Calculated properties

compound; space group; functional; film extinction coefficient at 365 nm; film n at 365 nm
MgTaVPt3Ge3; Cm; r2SCAN with the gap of HSE06, with independent particles; 2.74; 3.76
trigonal SrZn2Sb2; P-3m1, trigonal; r2SCAN, with independent particles; 2.96; 3.46
rhombohedral Dy2Ge6Se9; R-3m, rhombohedral; r2SCAN with the gap of HSE06, with independent particles; 3.27; 2.64
cubic Dy3PbC; Pm-3m, cubic; r2SCAN, with independent particles; 2.30; 3.35
Bi2SeS2; R3m; r2SCAN with the gap of HSE06, with independent particles; 3.13; 4.87
trigonal HgGe5Si2SbAs; P3m1, trigonal; r2SCAN with the gap of HSE06, with independent particles; 2.05; 4.10
trigonal SrCaMg4BiSb3; P3m1, trigonal; r2SCAN with the gap of HSE06, with independent particles; 2.49; 3.99
T′-phase La2CuO4; -; r2SCAN+U with the gap of HSE06, with independent particles; 0.60; 2.49
tetragonal NbGaSi; I4_1/amd, tetragonal; r2SCAN+D4, with independent particles; 2.79; 3.94
cubic ZnRh2Te4; Fd-3m, cubic; r2SCAN+rVV10 with the gap of HSE06, with independent particles; 2.49; 2.55
orthorhombic Hf2TaPt6; Cmcm, orthorhombic; r2SCAN, with independent particles; 2.43; 4.04
SrRh2Si2; I4/mmm; r2SCAN, with independent particles; 2.50; 2.12
Hf3TiNi4Ge4; I-42m; r2SCAN with the gap of HSE06, with independent particles; 2.53; 4.06
cubic TaIrGe; F-43m, cubic; r2SCAN with the gap of HSE06, with independent particles; 2.44; 5.14
tetragonal BaMgGe; P4/nmm, tetragonal; r2SCAN, with independent particles; 3.00; 2.75
tetragonal Ta2W3Ge2Si8; P4/nmm, tetragonal; r2SCAN+rVV10, with independent particles; 2.57; 4.00
hexagonal ScIr3B; P6_3/mmc, hexagonal; r2SCAN, with independent particles; 2.75; 2.37
Ru4Ge3Si; R3; r2SCAN with the gap of HSE06, with independent particles; 2.88; 3.24
tetragonal ErScZr2Ru4; P4/mmm, tetragonal; r2SCAN, with independent particles; 2.48; 3.73
tetragonal MgHfPt2Sb2; I-42d, tetragonal; r2SCAN, with independent particles; 2.24; 3.52
triclinic FeRh15O24; P1, triclinic; r2SCAN+U with the gap of HSE06, with independent particles; 1.84; 4.19
orthorhombic W2CuGaAl4; P222_1, orthorhombic; r2SCAN, with independent particles; 2.72; 3.97
tetragonal SrRhSi3; I4mm, tetragonal; r2SCAN, with independent particles; 2.37; 2.26
hexagonal TiRe4N3; P6_3/mmc, hexagonal; r2SCAN, with independent particles; 2.64; 3.59
tetragonal YB4; P4/mbm, tetragonal; r2SCAN, with independent particles; 1.41; 2.57
W2OsN; P63/mmc; r2SCAN, with independent particles; 2.81; 4.36
cubic HfPtSn; F-43m, cubic; r2SCAN with the gap of HSE06, with independent particles; 3.13; 4.49
SrRhGa4Si2; P4/mmm; r2SCAN, with independent particles; 3.10; 2.60
orthorhombic Ti2TaRe3; Cmmm, orthorhombic; r2SCAN, with independent particles; 2.67; 4.15
trigonal Li4In7AlGe4Sb4; P3m1, trigonal; r2SCAN+rVV10 with the gap of HSE06, with independent particles; 3.22; 3.42
MoB4; Immm; r2SCAN, with independent particles; 2.32; 3.61
rhombohedral YScSnSe4; R3m, rhombohedral; r2SCAN+rVV10 with the gap of HSE06, with independent particles; 2.11; 4.18